{"compound": "am-InGaZnO4", "system": "O atom (neighbours Ga at 1.93 Å (which has 4 O), Zn at 2.01 Å (5 O), Zn at 2.06 Å (4 O), In at 2.23 Å (6 O); 3.59 Å from the defect) at an O vacancy (charge +2; the missing O was bonded to 1 In and 3 Zn; nearest metals Zn at 2.0 Å, In at 2.2 Å, Zn at 2.4 Å, Zn at 2.7 Å and Zn at 3.3 Å)", "method": "r2SCAN with half a core hole", "remark": "such values missed their lab check; a learned potential made the glass; includes a lasting rearrangement of the glass", "E_onset(with defect) − E_onset(without defect) for the same atom's O K-edge absorption [eV]": -0.03, "E_centroid(with defect) − E_centroid(without defect) for the same atom's O K-edge absorption [eV]": -0.07}